Simulation summary

1. TiAl2 in I41/amd, at 10 GPa: r²SCAN volume change -7.075 %
2. Al4Cu2Ag in R-3m, external pressure of 4 GPa: r²SCAN volume change -3.306 %
3. Al4CuCo5 in P4/mmm, external pressure of 5 GPa: r²SCAN volume change -2.827 %
4. Rh8CuNi in P4/mmm, at 16 GPa: r²SCAN volume change -5.271 %
5. LiRhSe2 in P-3m1, at 16 GPa: HSE06 volume change -16.45 %
6. ordered BCl1.5I1.5 in P-6, external pressure of 0.5 GPa: HSE06+D3 volume change -10.84 %
7. AlMo2Ti3 in P4/mmm, external pressure of 8 GPa: r²SCAN volume change -4.669 %
8. CuMnV10Si4 in I-42m, external pressure of 20 GPa: r²SCAN volume change -7.791 %
9. Cd4SSe2Te in P4/mmm, external pressure of 4.5 GPa: r²SCAN volume change -5.770 %
10. Pd5Co in R32, external pressure of 3 GPa: PBEsol volume change -1.404 %
11. Pt8Sc2P in P4/mmm, external pressure of 1.5 GPa: r²SCAN volume change -0.661 %
12. TiNi2Si3 in R3m, at 3 GPa: r²SCAN volume change -1.720 %
13. RuPt3 in P4/nmm, at 5 GPa: r²SCAN volume change -1.670 %
14. BeSe (beryllium selenide) in P63/mmc, external pressure of 2 GPa: HSE06 volume change -1.979 %
15. RuCaC in P4/nmm, external pressure of 1.5 GPa: r²SCAN volume change -2.627 %
16. CuRh8 in I4/mmm, external pressure of 12 GPa: r²SCAN volume change -4.041 %
17. TiCo4Al3 in I4/mmm, at 12 GPa: r²SCAN volume change -5.512 %
18. SnNiAuAg in P3m1, external pressure of 10 GPa: r²SCAN volume change -8.406 %
19. Mn6CN2 in P-31m, external pressure of 15 GPa: PBEsol volume change -5.384 %
20. ordered Mg0.375Hg0.625S in R3m, external pressure of 2 GPa: HSE06 volume change -3.141 %
21. AuAlTeSe in P4mm, at 8 GPa: r²SCAN volume change -8.307 %
22. InBi (indium bismuthide) in P4/mmm, external pressure of 2 GPa: r²SCAN volume change -4.124 %
23. TaZrHfS6 in P3m1, external pressure of 2 GPa: r²SCAN+D3(BJ) volume change -4.651 %
24. BiTi2 in I4/mmm, external pressure of 4 GPa: r²SCAN volume change -4.298 %